Computed values

r2SCAN run on interface between Ti and a-SiO2 (remark: a learned potential made the glass; the effective work function missed its lab check) finished: unrelaxed work of separation = 2.908 J/m²
r2SCAN run on interface between CuTi and a-SiO2 (remark: a learned potential made the glass) finished: unrelaxed work of separation = 1.553 J/m²
r2SCAN run on interface between Nb3Cr and a-SiO2 (remark: a learned potential made the glass) finished: unrelaxed work of separation = 2.246 J/m²
r2SCAN run on interface between Zr3Ni and a-SiO2 (remark: a learned potential made the glass; the effective work function missed its lab check) finished: unrelaxed work of separation = 2.399 J/m²
r2SCAN run on CaTa on amorphous SiO2 (remark: a learned potential made the glass; the effective work function missed its lab check) finished: unrelaxed work of separation = 2.450 J/m²
r2SCAN run on interface between Co3Sc and a-SiO2 (remark: a learned potential made the glass) finished: unrelaxed work of separation = 1.993 J/m²
r2SCAN run on interface between W3V and a-SiO2 (remark: a learned potential made the glass) finished: unrelaxed work of separation = 1.833 J/m²
r2SCAN run on interface between IrY and a-SiO2 (remark: a learned potential made the glass) finished: unrelaxed work of separation = 1.717 J/m²
r2SCAN run on interface between Lu3Ni and a-SiO2 (remark: a learned potential made the glass; the effective work function missed its lab check) finished: unrelaxed work of separation = 2.589 J/m²
r2SCAN run on interface between Re3Fe and a-SiO2 (remark: a learned potential made the glass) finished: unrelaxed work of separation = 1.384 J/m²
r2SCAN run on RhTi on amorphous SiO2 (remark: a learned potential made the glass) finished: unrelaxed work of separation = 1.863 J/m²
r2SCAN run on interface between CoY and a-SiO2 (remark: a learned potential made the glass) finished: unrelaxed work of separation = 1.989 J/m²
r2SCAN run on interface between BeTa and a-SiO2 (remark: a learned potential made the glass) finished: unrelaxed work of separation = 2.100 J/m²
r2SCAN run on Hf3Zr on amorphous SiO2 (remark: a learned potential made the glass; the effective work function missed its lab check) finished: unrelaxed work of separation = 3.199 J/m²
r2SCAN run on interface between Fe3Nb and a-SiO2 (remark: a learned potential made the glass) finished: unrelaxed work of separation = 1.570 J/m²
r2SCAN run on interface between RuSr and a-SiO2 (remark: a learned potential made the glass; the effective work function missed its lab check) finished: unrelaxed work of separation = 1.905 J/m²
r2SCAN run on interface between Mo3Ir and a-SiO2 (remark: a learned potential made the glass) finished: unrelaxed work of separation = 1.544 J/m²
r2SCAN run on Sc3W on amorphous SiO2 (remark: a learned potential made the glass; the effective work function missed its lab check) finished: unrelaxed work of separation = 3.379 J/m²
r2SCAN run on Zr3Ti on amorphous SiO2 (remark: a learned potential made the glass; the effective work function missed its lab check) finished: unrelaxed work of separation = 2.593 J/m²
r2SCAN run on interface between Ga3Ba and a-SiO2 (remark: a learned potential made the glass; the effective work function missed its lab check) finished: unrelaxed work of separation = 1.127 J/m²
r2SCAN run on interface between MgNb and a-SiO2 (remark: a learned potential made the glass) finished: unrelaxed work of separation = 1.371 J/m²